Calculated properties

formula & symmetry & method & result & measured \\
\hline
Cr$_{22}$O$_{72}$PRe & Pm & r2SCAN+rVV10 & density 3.18 g/cm³; energy above competing phases 65 meV/atom; cohesive energy 4.77 eV/atom & - \\
Al$_{3}$La$_{3}$Ni$_{2}$Ru & P$\bar{6}$2m & r²SCAN & density 6.49 g/cm³; energy above competing phases 74 meV/atom; cohesive energy 4.72 eV/atom; states at Fermi level 0.73 per eV per atom & - \\
MgNi$_{2}$O$_{4}$ & Imma & r2SCAN+U & density 4.89 g/cm³; energy above competing phases 13 meV/atom & - \\
Ag$_{2}$AlF$_{7}$Zn & Imma & r²SCAN & density 5.28 g/cm³; energy above competing phases 1 meV/atom; cohesive energy 4.08 eV/atom & - \\
Au$_{4}$Ta$_{3}$ & I4/mmm & r²SCAN & density 18.19 g/cm³; energy above competing phases 64 meV/atom; cohesive energy 5.43 eV/atom; states at Fermi level 0.56 per eV per atom & - \\
AgNiO2 & Pnma & r²SCAN & density 6.95 g/cm³; energy above competing phases 93 meV/atom; cohesive energy 4.01 eV/atom & - \\
WZ gallium(III) arsenide & - & r2SCAN+rVV10 & density 5.34 g/cm³; energy above competing phases 12 meV/atom; cohesive energy 3.48 eV/atom & GaAs (F-43m): cohesive energy 3.17 eV per atom (enthalpy of atomisation); GaAs (sphalerite, F-43m): density 5318 kg/m³ \\
titania-II & Pbcn & r2SCAN+U+rVV10 & density 4.34 g/cm³; energy above competing phases -149 meV/atom & density 4.37 g/cm³ (srilankite) \\